| compound | space group | method | result |
|---|---|---|---|
| C3H3N3O2 | P21/c | r2SCAN+rVV10 shifted to the HSE06 gap | n (λ = 589 nm, E at 27° to c) 1.49; refractive index for 589 nm light polarised at an angle of 53° to the a-axis 2.09; n (E ∥ b, λ = 589 nm) 2.18 |
| CaCrO(AsO4) | C2/c | r2SCAN+U shifted to the HSE06 gap | refractive index at 589 nm nearly normal to the bc plane 1.86; n (E ∥ b, λ = 589 nm) 1.92; n (λ = 589 nm, E at 7° to c) 2.02 |